Simulation summary

At the r²SCAN ΔSCF on r²SCAN+rVV10 geometries level, an N atom (in C8H20N2OTa; bonded to 2 C and Ta) of the adsorbed product of the step O-Ta(NtBu)(NEt2)2* + H2O → O-Ta(NtBu)(NEt2)(OH)* + HNEt2 (earlier: Ta(NtBu)(NEt2)3 binds at O-H and loses NEt2 as HNEt2) on amorphous InGaZnO4 with a surface OH density of 6.9 nm⁻² (adsorbed at a surface density of 0.86 × 10¹⁴ per cm²) (remark: not checked against measurements; one small patch, and a learned potential made the glass; the surface is metastable, as it has a lower form; the product may have lower forms) shows a N 1s core-level shift relative to N bonded to 2 C and Ta in gas-phase Ta(NtBu)(NEt2)3 of -0.81 eV, an initial-state part of the N 1s shift (relative to N bonded to 2 C and Ta in gaseous Ta(NtBu)(NEt2)3) of 0.02 eV and a final-state (screening) part of the N 1s shift (relative to N bonded to 2 C and Ta in gaseous Ta(NtBu)(NEt2)3) of -0.83 eV.

According to PBEsol on HSE06 geometries, a Hf_La-Hf_La pair in A-La2O3 (q = -1, S = 1/2, approximately C1 symmetry) (remark: this charge is never the stable one; the cell is far too small for this state) has a net unpaired spin on all hafnium atoms combined of 0.01 electrons, a net unpaired spin on all lanthanum atoms combined of 0.57 electrons and a net unpaired spin on all oxygen atoms combined of 0.42 electrons.

At the rev-vdW-DF2 on r²SCAN+rVV10 geometries level, one triplet O2 molecule in GeSe2 (amorphous) (remark: not checked against measurements; a learned potential made the glass; the search can miss sites where the gas takes an electron or reacts; in some cells the top is approximate, as no saddle converged) shows an energy barrier for permeation from the gas phase to the highest saddle point on the most favourable path through the glass, median across 5 simulation cells of 0.43 eV and a median diffusion barrier over 5 cells (highest point on the lowest-barrier path through the glass, relative to the lowest-energy site) of 0.69 eV.

According to a mean-field microkinetic model on RPBE//rev-vdW-DF2 (worse than guessing on published processes), thermal ALD of MoSi2 on Si-terminated hexagonal MoSi2(10-11) from Mo((CH3)3CN)2(N(CH3)2)2, then SiH3N(CH3)2 (doses: 10 Pa for 2 s then 100 Pa for 10 s, with 5 s purges) (remark: this model missed its lab check; growth from the precursor alone may be false; the model has no sink for the precursor's carbon, so any that stays limits growth; saturation is unsure, as dense layers rebuild the surface; no growth of MoSi2; that may be false, as this functional puts deposition too far uphill) has a net Mo gain per ALD cycle at a substrate temperature of 100 °C of 0.00 atoms/nm², a net Si gain per ALD cycle at a substrate temperature of 100 °C of 0.00 atoms/nm², a net Mo gain per ALD cycle at a substrate temperature of 200 °C of 0.00 atoms/nm², a net Si gain per ALD cycle at a substrate temperature of 200 °C of 0.00 atoms/nm², a net Mo gain per ALD cycle at a substrate temperature of 300 °C of 0.00 atoms/nm² and a net Si gain per ALD cycle at a substrate temperature of 300 °C of 0.00 atoms/nm².

At the RPBE on r²SCAN geometries level, V on Rh's site in RhSi (Pnma) (remark: not checked against measurements) shows a dissolution energy of V with elemental bulk V and Rh as reference states of 1.42 eV.

According to r²SCAN, an O atom (bonded to 1 In and 3 Zn; 2.99 Å from the defect) at an O vacancy with one H 4.2 Å away (charge -1; as H on metal; the missing O was bonded to 1 Ga and 3 Zn; the metals nearest to the vacant site are Zn at 1.4 Å, Zn at 1.4 Å, Zn at 1.6 Å, Zn at 3.4 Å and Zn at 3.4 Å) in amorphous In-Ga-Zn oxide (In:Ga:Zn = 1:3:6) (remark: such values missed their lab check; a learned potential made the glass; metals trap two of the electrons, and in HSE06 such forms are almost never as stable as charge +1; the sign means little, as η is near 1) has a ¹⁷O NMR quadrupolar coupling parameter C_Q of -1.93 MHz and an EFG asymmetry parameter η of 0.98.

According to HSE, an O atom (bonded to 3 Zr at 2.06 to 2.13 Å; 3.1 Å from the defect's centre; 5.5 Å into the amorphous Hf0.5Zr0.5O2 from the interface) at interstitial H (charge -2; spin moment 1 μB; 4.5 Å into the amorphous Hf0.5Zr0.5O2 from the interface) in a stack of a-Hf0.5Zr0.5O2 on a-SiO2 (remark: one small model of the interface; includes a wider rearrangement of the stack) has a ground-state intrinsic atomic orbital (IAO) charge on the oxygen atom of -0.76 e.

According to RPBE, an ordered alloy formed by replacing 1 out of every 8 In atoms with Ge in InP (F-43m) (electrically neutral F-43m cell of In7GeP8, shear loading along [11-2] on (111), fully relaxed apart from the imposed shear) has a true (Cauchy) shear stress when sheared by 1.4% of 0.29 GPa, a true (Cauchy) shear stress when sheared by 3.5% of 0.71 GPa, a true (Cauchy) shear stress when sheared by 7% of 1.32 GPa, a true (Cauchy) shear stress when sheared by 10.5% of 1.83 GPa, a true (Cauchy) shear stress when sheared by 14% of 2.25 GPa and a true (Cauchy) shear stress when sheared by 17.5% of 2.62 GPa.